Calculated properties

* cation–anion codoped Pca2₁ ZrO2 (La on 6.25% of cation sites, F on 3.12% of anion sites), stress-free, Zr30La2O62F2 SQS supercell, one configuration: r2SCAN+rVV10 volume/cation 34.75 Å3, average polar anion displacement relative to the fluorite structure 0.274 Å
* t-phase ZrO2 (P42/nmc) with 3.12% Pb (cation-site basis) and 1.56% compensating O vacancies (O-site basis), stress-free, Zr31PbO63 SQS supercell, one configuration: r2SCAN+rVV10 volume/cation 33.80 Å3
* boron-doped wurtzite AlN (16.7% of cation sites), (0001) epitaxial film, +1% biaxial strain, alloy modeled by one Al40B8N48 SQS, polarization reversal of 48 formula units along the lowest path found without constraints: r2SCAN+rVV10 V_TS per cation 19.71 Å3, c/a at the transition state 1.607, calculated energy band gap (at the transition state) 4.27 eV
* wurtzite AlN with Lu on 16.7% of the cation sites, (0001) film at +2% biaxial strain, one quasi-random Al40Lu8N48 cell, lowest unconstrained path found for polarization reversal in 48 formula units: r2SCAN+rVV10 V_TS per cation 23.12 Å3, c/a at the transition state 1.525, calculated energy band gap (at the transition state) 3.46 eV